DFT (r2SCAN) predicts that TiCo2Al (P4/mmm) has a volume of 12.3 Å^3/atom.
DFT (PBEsol) gives TiPt3Si3Ge (Pm) (-1% [010] uniaxial strain) a volume of 15.3 Å^3/atom.
DFT (PBE) predicts that WMoN2 (C2/m) (-0.5% [010] uniaxial strain) has a volume of 10.1 Å^3/atom.
optB88-vdW gives Y2Mg3Ag5 (Amm2) a volume of 22.1 Å^3/atom.
rigid-ion Morse (force field) predicts that GeSi3O8 (P312) (ordered, space group P312, 38% unlike pairs) has a volume of 17.6 Å^3/atom.
revPBE predicts that zinc-blende gallium antimonide has a volume of 30.7 Å^3/atom.
DFT (PBEsol) gives cesium thallium trichloride (Fm-3m) (+2% [110] uniaxial strain) a volume of 33.7 Å^3/atom.
DFT (PBE) predicts that In2GaScN4 (Cm) has a volume of 14.6 Å^3/atom.